r²SCAN+rVV10 predicts that a top La atom (originally bonded to 8 Cl) carrying 3 H (the surface has 3 Cl fewer) on LaCl$_{3}$ (10$\bar{1}$0) (surface area of 1.96 nm² per cell) has a Bader charge of the La atom of 2.08 e, a total Bader charge of the ligands of -1.89 e, an outward displacement of the La atom of -0.35 Å, a length of the La atom's shortest bond to the surface of 2.84 Å and a number of the La atom's remaining bonds to the surface of 5.